DFT results

Within WC, tetragonal V₅Sb₄ [I4/m] is found to have an electronic density of states near the Fermi level (within about 0.4 eV) of 0.756 states/eV per atom.